DFT results

- GaAl5As4Sb2 (No. 1), Si replacing Al (site 3 of 5), 1 of 10 replaced: DFT-LDA (remark: doubtful) total spin moment m_s of the cell 0.002 μ_B, max. atomic spin moment m_s 0.000 μ_B
- orthorhombic SrF2, O replacing F (3-fold site), 1 of 16 replaced: GGA-PBEsol total spin moment m_s of the cell 1 μ_B, max. atomic spin moment m_s 0.709 μ_B